Computed values

With r2SCAN, we obtain for As₂K₂Pd (space group Cmcm) a ΔE_f of -0.63 eV atom⁻¹.
With r2SCAN, we obtain for La3CuSnS7 (space group P63) a theoretical density of 4.82 g/cm³, an energy relative to the most stable decomposition products of -38 meV atom⁻¹ and an atomisation energy per atom of 5.09 eV atom⁻¹. As measured, it has a density of 4.922 g/cm³ (hexagonal, calculated from X-ray cell).
Calculations on GeSi alloy (Si fraction: 50%, dopant: Ga, doping level: 10^19.5/cm³, growth temperature: 850 °C) with HSE (25% exact exchange in Si, 33% in Ge) defect energies with mass action (remark: in holes, at the solubility limit) yield a log₁₀(doping limit/cm⁻³) of 20.21.
Calculations on CAN-SiO₂ (345 K, 1 bar) (Xe alone) with VASP (PBE-D3) yield a heat of adsorption of 35.4 kJ/mol, an intracrystalline transport barrier of 0.117 RT and a log10(K_H [mmol g⁻¹ bar⁻¹]) of 1.46.